Computed values

tetragonal Heusler Pt₂MnGa
functional: DFT-PBE
formation energy per atom: -0.52 eV atom⁻¹

orthorhombic UNCl₃ (space group No. 63)
functional: r²SCAN+rVV10
mean atomic volume: 24.2 Å^3/atom

tetragonal YSnP₂ (space group No. 129)
functional: DFT-PBE
formation energy per atom: -0.77 eV atom⁻¹

Ga2SiBr6 (space group P-1)
functional: r²SCAN+D4
mean atomic volume: 34.5 Å^3/atom

RbCuCl3 (space group P4/mbm)
functional: DFT-r2SCAN
largest local moment: 0.43 μ_B
magnetisation μ0M: 0.00 T
magnetic energy difference ΔE = E_other − EFM (lowest-energy other order): -49 meV per magnetic atom

orthorhombic CsSCN (space group No. 62)
functional: DFT-HSE06
calculated band gap: 5.45 eV

tetragonal NaVAs (space group No. 129)
functional: DFT-r2SCAN
net spin moment: 0.00 Bohr magnetons per atom

rhombohedral FeAlF₆ (space group No. 148)
functional: DFT-r2SCAN
formation energy per atom: -3.23 eV atom⁻¹

monoclinic NaFeMo₂O₈ (space group No. 12)
functional: r²SCAN+U
calculated band gap: 2.87 eV

tetragonal CsAgMg₂Te₃ (space group No. 131)
functional: r²SCAN+rVV10
formation energy per atom: -0.86 eV atom⁻¹

hexagonal ordered PdIn₀.₅Ga₀.₅ (space group No. 194)
functional: DFT-PBEsol
formation energy per atom: -0.60 eV atom⁻¹

monoclinic Li₈Bi₂O₇ (space group No. 8)
functional: DFT-PBEsol
density ρ: 4.80 g cm⁻³

wurtzite MgSe (space group P63mc)
functional: DFT-HSE06
calculated minimum direct band gap: 3.64 eV
lab value: MgSe (zinc blende, F-43m): band gap 4.05 eV (300 K)

cubic Ba₂HfSnO₆ (space group No. 225)
functional: HSEsol
calculated band gap: 6.14 eV

tetragonal K₂VF₄ (space group No. 139)
functional: r²SCAN+U
mean atomic volume: 15.9 Å^3/atom

tetragonal HoNiBC (space group No. 129)
functional: DFT-PBE
shear modulus: 90.8 GPa
E: 230 GPa

rhombohedral Na₄AgBr₅ (space group No. 166)
functional: optB86b-vdW
formation energy per atom: -1.36 eV atom⁻¹

BaFe2O4 (space group P-31m)
functional: DFT-PBE
calculated minimum direct band gap: 1.75 eV

orthorhombic LiFe₃O₄ (space group No. 59)
functional: r²SCAN+U
mean atomic volume: 11.1 Å^3/atom

rhombohedral YH₂Cl (space group No. 166)
functional: derived from G0W0 with the Wannier-Mott model (from r²SCAN)
calculated abs(Eg,opt − 4.4 eV): 1.12 eV

VCl2F (space group Fddd)
functional: DFT-r2SCAN
largest local moment: 1.55 μ_B
magnetisation μ0M: 0.00 T
magnetic energy difference ΔE = E_other − EFM (lowest-energy other order): -3.6 meV per magnetic atom

tetragonal BaAu₂S₂ (space group No. 141)
functional: DFT-PBE
formation energy per atom: -0.97 eV atom⁻¹

tetragonal Co₅B₂P (space group No. 140)
functional: DFT-r2SCAN
formation energy per atom: -0.25 eV atom⁻¹

rhombohedral LiLuS₂ (space group No. 166)
functional: r²SCAN+rVV10
net spin moment: 0.00 Bohr magnetons per atom